At the TASK on r2SCAN geometries level, cubic SrTiO3 (Pm-3m) with Y on 12.5% of the Sr sites (2.1×10²¹ cm⁻³) (periodic array of neutral dopants, at the undoped r2SCAN lattice, no spin-orbit coupling) (remark: not checked against measurements; forms that distort the whole host were lower) shows a carrier group velocity at the Fermi surface divided by that of the pristine host band, corrected for the array's zone folding of 0.96, a spectral weight of the unfolded band at the Fermi surface of 99 %, an Y character of the band at the Fermi surface of 0.4 % and a host band weight on the substitution site before doping (at the Fermi surface) of 0.1 %. According to LAK on r2SCAN geometries, BAs (F-43m) with 6.25% of the B atoms replaced by Zn (2.3×10²¹ cm⁻³) (periodically doped with neutral impurities, r2SCAN cell parameters from before doping, excluding SOC) (remark: not checked against measurements; the mass is rough, as the band is strongly mixed) has a carrier group velocity at the Fermi surface divided by that of the pristine host band, corrected for the array's zone folding of 0.96. According to DFT-r2SCAN, Ga-doped InAs (F-43m, 5.6×10²⁰ cm⁻³, 3.12% of In sites substituted) (ordered doping with neutral centers, lattice parameters constrained to undoped r2SCAN+rVV10 values, excluding spin-orbit coupling) (remark: not checked against measurements) has a conduction band velocity renormalization v/v_undoped at the nominal Fermi level for one electron per dopant (corrected for Brillouin-zone folding) of 1, a spectral weight of the unfolded conduction band at the level corresponding to one electron per dopant of 97 %, a Ga-projected weight of the conduction band at the EF expected for one electron per dopant of 2.0 % and a projection of the pristine host conduction band onto the atom the dopant replaces, at the Fermi energy assuming one electron per dopant of 2.0 %. According to TASK on r2SCAN geometries, zinc-blende SiC (3C, F-43m) containing 7.6×10²⁰ O atoms/cm³ in place of 1.56% of the Si atoms (neutral dopants in a periodic supercell, undoped r2SCAN lattice parameters, C2v site symmetry, without SOC) (remark: not checked against measurements) has a conduction band velocity renormalization v/v_undoped at the nominal Fermi level for one electron per dopant (corrected for Brillouin-zone folding) of 0.93, a spectral weight of the unfolded conduction band at the level corresponding to one electron per dopant of 92 %, an O-projected weight of the conduction band at the EF expected for one electron per dopant of 1.1 % and a projection of the pristine host conduction band onto the atom the dopant replaces, at the Fermi energy assuming one electron per dopant of 1.1 %. According to DFT-r2SCAN, 1.4×10²¹ cm⁻³ S-doped GaAlAs2 (P-4m2 host, As-site dopant fraction 6.25%) (neutral dopants arranged periodically in an ordered alloy, fixed undoped r2SCAN cell, without spin-orbit interaction) (remark: not checked against measurements) has a carrier group velocity at the Fermi surface divided by that of the pristine host band, corrected for the array's zone folding of 0.95, a spectral weight of the unfolded band at the Fermi surface of 90 %, a S character of the band at the Fermi surface of 5.2 % and a host band weight on the substitution site before doping (at the Fermi surface) of 2.5 %. At the DFT-r2SCAN level, ZnO (P63mc) with V on 1.39% of the Zn sites (5.9×10²⁰ cm⁻³) (periodic array of neutral dopants, at the undoped r2SCAN lattice, no spin-orbit coupling) (remark: not checked against measurements) shows a carrier group velocity at the Fermi surface divided by that of the pristine host band, corrected for the array's zone folding of 0.99, a spectral weight of the unfolded band at the Fermi surface of 98 %, a V character of the band at the Fermi surface of 1.1 % and a host band weight on the substitution site before doping (at the Fermi surface) of 0.6 %. At the DFT-r2SCAN level, InAlP2 (P-4m2) with S on 3.12% of the P sites (6.8×10²⁰ cm⁻³) (ordered alloy, periodic array of neutral dopants, at the undoped r2SCAN lattice, no spin-orbit coupling) (remark: not checked against measurements) shows a carrier group velocity at the Fermi surface divided by that of the pristine host band, corrected for the array's zone folding of 0.98, a spectral weight of the unfolded band at the Fermi surface of 85 %, a S character of the band at the Fermi surface of 3.8 % and a host band weight on the substitution site before doping (at the Fermi surface) of 1.2 %. According to LAK on r2SCAN geometries, F-doped cubic SrTiO3 (Pm-3m) with 4.17% of the O sites substituted (2.1×10²¹ cm⁻³) (periodically doped with neutral impurities, r2SCAN cell parameters from before doping, excluding SOC) (remark: not checked against measurements; forms that distort the whole host were lower) has a carrier group velocity at the Fermi surface divided by that of the pristine host band, corrected for the array's zone folding of 0.91, a spectral weight of the unfolded band at the Fermi surface of 97 %, a F character of the band at the Fermi surface of 0.1 % and a host band weight on the substitution site before doping (at the Fermi surface) of 0.1 %. According to TASK on r2SCAN geometries, Ta-doped cubic SrTiO3 (Pm-3m) with 6.25% of the Ti sites substituted (1.0×10²¹ cm⁻³) (periodically doped with neutral impurities, r2SCAN cell parameters from before doping, excluding SOC) (remark: not checked against measurements; forms that distort the whole host were lower) has a carrier group velocity at the Fermi surface divided by that of the pristine host band, corrected for the array's zone folding of 1.01, a spectral weight of the unfolded band at the Fermi surface of 99 %, a Ta character of the band at the Fermi surface of 2.6 % and a host band weight on the substitution site before doping (at the Fermi surface) of 6.1 %. According to TASK on r2SCAN geometries, AlSb (F-43m) with Mg on 6.25% of the Al sites (1.1×10²¹ cm⁻³) (periodic array of neutral dopants, at the undoped r2SCAN+rVV10 lattice, no spin-orbit coupling) (remark: not checked against measurements) has a carrier group velocity at the Fermi surface divided by that of the pristine host band, corrected for the array's zone folding of 0.93, a spectral weight of the unfolded band at the Fermi surface of 83 %, a Mg character of the band at the Fermi surface of 0.9 % and a host band weight on the substitution site before doping (at the Fermi surface) of 0.8 %. According to DFT-r2SCAN, Cd-doped AlSb (F-43m, 2.7×10²⁰ cm⁻³, 1.56% of Al sites substituted) (ordered doping with neutral centers, lattice parameters constrained to undoped r2SCAN+rVV10 values, excluding spin-orbit coupling) (remark: not checked against measurements) has a carrier group velocity at the Fermi surface divided by that of the pristine host band, corrected for the array's zone folding of 0.93, a spectral weight of the unfolded band at the Fermi surface of 82 %, a Cd character of the band at the Fermi surface of 2.5 % and a host band weight on the substitution site before doping (at the Fermi surface) of 0.2 %. At the TASK on r2SCAN geometries level, Be-doped InSb (F-43m, 9.0×10²⁰ cm⁻³, 6.25% of In sites substituted) (ordered doping with neutral centers, lattice parameters constrained to undoped r2SCAN+rVV10 values, excluding spin-orbit coupling) (remark: not checked against measurements) shows a carrier group velocity at the Fermi surface divided by that of the pristine host band, corrected for the array's zone folding of 0.97, a spectral weight of the unfolded band at the Fermi surface of 97 %, a Be character of the band at the Fermi surface of 0.7 % and a host band weight on the substitution site before doping (at the Fermi surface) of 1.3 %. According to TASK on r2SCAN geometries, Sn-doped Si3Ge (P-4m2, 1.04% of Si sites substituted, 3.8×10²⁰ cm⁻³) (chemically ordered alloy, neutral supercell dopants, site coordinated by 2 Si + 2 Ge, host r2SCAN lattice constants, mm2 site symmetry, SOC neglected) (remark: not checked against measurements; another form is close in energy, and other methods may prefer it) has a conduction band velocity renormalization v/v_undoped at the nominal Fermi level for one electron per dopant (corrected for Brillouin-zone folding) of 1, a spectral weight of the unfolded conduction band at the level corresponding to one electron per dopant of 99 %, a Sn-projected weight of the conduction band at the EF expected for one electron per dopant of 0.8 % and a projection of the pristine host conduction band onto the atom the dopant replaces, at the Fermi energy assuming one electron per dopant of 0.7 %. According to HSE06 on r2SCAN geometries, Si-doped cubic BN (F-43m) with 6.25% of the B sites substituted (5.3×10²¹ cm⁻³) (periodically doped with neutral impurities, r2SCAN cell parameters from before doping, excluding SOC) (remark: not checked against measurements) has a carrier group velocity at the Fermi surface divided by that of the pristine host band, corrected for the array's zone folding of 1.06, a spectral weight of the unfolded band at the Fermi surface of 95 %, a Si character of the band at the Fermi surface of 13 % and a host band weight on the substitution site before doping (at the Fermi surface) of 4.0 %. At the LAK on r2SCAN geometries level, C-doped BP (F-43m, 6.7×10²⁰ cm⁻³, 1.56% of P sites substituted) (periodically doped with neutral impurities, r2SCAN cell parameters from before doping, excluding SOC) (remark: not checked against measurements) shows a carrier group velocity at the Fermi surface divided by that of the pristine host band, corrected for the array's zone folding of 0.99, a spectral weight of the unfolded band at the Fermi surface of 98 %, a C character of the band at the Fermi surface of 1.5 % and a host band weight on the substitution site before doping (at the Fermi surface) of 0.9 %. At the HSE06 on r2SCAN geometries level, MgZnO2(Pmc21):Si_Zn 12.5%, 2.6×10²¹ cm⁻³ (chemically ordered alloy, supercell of neutral dopants, lattice constants from undoped r2SCAN, m dopant site, SOC not included) (remark: not checked against measurements; the host is distorted throughout the cell) shows a conduction band velocity renormalization v/v_undoped at the nominal Fermi level for one electron per dopant (corrected for Brillouin-zone folding) of 0.76, a spectral weight of the unfolded conduction band at the level corresponding to one electron per dopant of 64 %, a Si-projected weight of the conduction band at the EF expected for one electron per dopant of 2.8 % and a projection of the pristine host conduction band onto the atom the dopant replaces, at the Fermi energy assuming one electron per dopant of 3.9 %.